First-principles data

Q: What does DFT-HSE06 give for Cs2Na2Tc2O11P2 in P63/m?
A: The mean atomic volume is 16.4 A^3/atom.

Task: estimate the DFT-r2SCAN result for SrCa2H6 in Pnma.
Answer: E_form -0.66 eV per atom

Q: What does DFT-r2SCAN give for Mo2MgCuN3 in R-3m?
A: The theoretical density is 7.40 g cm⁻³, the energy relative to the most stable decomposition products is 186 meV atom⁻¹, the energy of cohesion is 5.04 eV per atom and the DOS at the Fermi level is 0.09 per eV per atom.

Q: What does DFT-r2SCAN give for MgReN3 in Aem2?
A: The mean atomic volume is 17.6 A^3/atom.

Q: What does r2SCAN+U give for Li3FeO6 in P6322?
A: The largest atomic magnetic moment is 3.86 Bohr magnetons, the μ0M is 0.00 T and the FM stabilisation energy against the most favourable competing order is -63 meV per magnetic atom.

Task: estimate the r2SCAN+rVV10 result for GdBrCl in R3m (remark: the magnetic order is undecided).
Answer: net spin moment 2.67 μB/atom

Q: What does DFT-r2SCAN give for Cu5Ca2N3 in P21/m?
A: The largest atomic magnetic moment is 0.28 Bohr magnetons, the μ0M is 0.00 T and the absolute DOS spin polarization at EF is 0.00 %.

Q: What does r2SCAN+rVV10 give for VSbF8 in P1?
A: The mean atomic volume is 15.9 A^3/atom.

Q: What does DFT-r2SCAN give for TlTaO3 in Fd-3m?
A: The net spin moment is 0.00 μB/atom.

Task: estimate the r2SCAN+rVV10 result for L10 CdPd.
Answer: theoretical density 10.93 g cm⁻³, energy relative to the most stable decomposition products -60 meV atom⁻¹, energy of cohesion 3.36 eV per atom and DOS at the Fermi level 0.23 per eV per atom

Task: estimate the DFT-r2SCAN result for NiCo3Mn4 in P4/mmm.
Answer: net spin moment 0.35 μB/atom

Task: estimate the r2SCAN+U result for AlMoO3 in P21/m.
Answer: mean atomic volume 11.9 A^3/atom

Task: estimate the r2SCAN+U result for Tc3CrCu3LuO12 in R-3.
Answer: μ₀M (noncollinearity allowed) 0.20 T and energy of the FM state above the lowest magnetic order (collinear or noncollinear) 172 meV per magnetic atom

Task: estimate the DFT-r2SCAN result for RhBa2O5(001) surface in Pnma.
Answer: ionization energy 4.01 eV

Q: What does r2SCAN+rVV10 give for ReSnCl6 in P-31c?
A: The energy lowering from the most stable collinear to a spiral spin structure is 3.1 meV per magnetic atom, the twist rate of the spin spiral is 358 ° per nm, the pitch length of the magnetic spiral is 10 Å and the angular deviation δθ from collinearity for the nearest twisted spin pair in the magnetic spiral is 7 °.

Task: estimate the DFT-r2SCAN result for ordered Rb0.75Li0.25O2 in I4/mmm (remark: the magnetic order is undecided).
Answer: largest atomic magnetic moment 0.35 Bohr magnetons, μ0M 0.22 T and FM stabilisation energy against the most favourable competing order 0.0 meV per magnetic atom